According to RPBE on r2SCAN geometries, one impact of a neutral 75 eV Ar atom on dimerized Si(100) (2×1) with a single Br chemisorbed on every dimer atom (incident along the surface normal, aim point 0.1 Å from the topmost Si, trajectory 0.77 Å from Br (2.1 Å above the top) and 0.10 Å from a top Si, T = 0 K) (remark: not checked against measurements; not converged with the k-mesh; a longer run might end differently; one trajectory, not a mean) has a ΔE from the pre-impact slab and free projectile to the relaxed slab and everything that left it, at rest of 12.75 eV.